When interstitial H at the 90° Shockley partial in C in Fd-3m (Burgers vector 1/6⟨112⟩, line along ⟨110⟩, glide plane (111), core structure: glide set, with the double-period reconstruction, one defect per 10.1 Å of line) is calculated with r2SCAN meta-GGA, the distance from H to its nearest atom (at the core, charge 0) is 1.19 Å, the Löwdin charge of H (at the core, charge 0) is 0.19 e, the Hirshfeld moment of H (at the core, charge 0) is 0.05 μB, the distance of its best site from the core's centre (charge 0) is 1.7 Å and the excess Voronoi volume of its best site in the clean core (charge 0) is 7.6 %.